Calculations on Y3Rh2AuZn3 (P31m) with DFT-LDA yield a DOS within ~0.4 eV of E_F of 0.580 states/eV per atom.